WC predicts that zirconium mononitride (P63/mmc) (remark: doubtful: it includes the strain energy of another functional's geometry) has an energy of formation of -2.12 eV per atom. As measured, ZrN (fcc metal lattice, Fm-3m) has a formation enthalpy of -365.3 kJ/mol (298 K).
PBE+D3(BJ) predicts that HfZrS2Te2 (Pm) has a volume of 25.1 Å³ per atom.
optB88-vdW gives a sheet of TaSe2 (P63/mmc) (4 layers) a density of states within about 0.2 eV of the Fermi level of 0.831 states/eV per atom.
PBE predicts that the (110) face of MoGeSi (I4mm) (11.6 Å film) has a mean distance to the nearest neighbour of 2.584 Å, a distance between the film's outermost nuclei of 9.495 Å and a shortest distance between two atoms of 2.514 Å.
LDA gives NaLiGe2Si2N6 (Cm) a mean electron mass of 0.39 electron masses.
PBEsol gives a neutral F vacancy in CrF3 (R-3c) (32-atom cell, F-rich) a defect formation energy of 4.72 eV.
PBE predicts that a (11-20) film of GaAlN2 (about 8 Å thick) has a lattice constant a of 5.143 Å, a lattice constant b of 5.493 Å, a mean distance to the nearest neighbour of 1.872 Å and a height between the outermost atoms of 6.463 Å.
PBE predicts that TiVSi4 (P2/c) has a volume of 13.5 Å³ per atom.
PBE gives a (110) film of NiPd (about 8 Å thick ({100} on the underlying cubic axes), with Au for the outermost Ni) a density of states within about 0.2 eV of the Fermi level of 1.347 states/eV per atom, a spin polarisation near the Fermi level of -62.66 % and a largest spin moment on one atom of 0.839 μB.
PBE+D3(BJ) predicts that a neutral Sb vacancy (site 1 of 3) in BiSb7 (R3m) (32-atom cell, Sb-rich) (remark: doubtful: it includes the strain energy of another functional's geometry) has a defect formation energy of 1.90 eV.
PET-MAD-S 1.6 (machine-learned potential) gives a neutral missing Ti atom (v_Ti) in TiMoSe2Te2 (P-6m2) (24-atom cell, from the pure elements) (remark: doubtful: it includes the strain energy of another functional's geometry) a defect formation energy of 2.72 eV.
PBE predicts that the (100) face of Co2HfSi2 (I4/mmm) (7.4 Å film) has a density of states within about 0.2 eV of the Fermi level of 0.960 states/eV per atom.
PBE predicts that the (110) surface of rock-salt TiN (Fm-3m) (6.0 Å film) has a density of states within about 0.2 eV of the Fermi level of 0.555 states/eV per atom.
SevenNet-0+D3(BJ) (machine-learned potential) gives a neutral missing Te atom (v_Te) (3-fold site) in bismuth(III) telluride (R-3m) (35-atom cell, Te-rich) a defect formation energy of 1.30 eV.
LDA gives a neutral missing Sn atom (v_Sn) (next to 1 Ge and 3 Sn) in SnGe3 (P1) (24-atom cell, Sn-rich) (remark: doubtful: it includes the strain energy of another functional's geometry) a defect formation energy of 1.42 eV.
PBEsol gives a substitutional Ag impurity at the Si site (Ag_Si) (site 2 of 2) in SnSi3O8 (Cmmm) (1 in 6) a calculated gap between filled and empty levels of 0.000 eV.
PBE predicts that a substitutional C impurity at the N site (C_N) in RbWN2F (P4/mmm) (25% C) has a density of states within about 0.4 eV of the Fermi level of 0.321 states/eV per atom.
PW91 gives zinc-blende GaP (F-43m) a calculated widest gap near the Fermi level of 1.593 eV and a calculated gap between filled and empty levels of 1.593 eV. Measurements on it find a band gap of 2.2 eV (zincblende, 300 K).
PBE+D3(BJ) predicts that a sheet of InOBr (Pmmn) (2 layers) has a cleavage energy of 0.23 J/m².
PBEsol predicts that ScTaAl2 (Pmn21) has an energy of formation of -0.16 eV per atom.
PBEsol predicts that the (001) face of PtSn4 (Ccce) (9.6 Å film) has a surface energy of 0.80 J/m².
PBEsol gives Sc3GaN4 (C2/m) (remark: doubtful: it relaxed to a cell whose proportions differ from the given one's by over 8%) a hole mass (harmonic mean over directions) of 0.459 m_e.
optB88-vdW gives the (110) face of B2 PdAl (12.9 Å film) a calculated band gap of 0.00 eV.
PBEsol gives the (110) face of cristobalite-like germanium(IV) selenide (I-42d) (14.3 Å film) an ionization potential of 6.09 eV.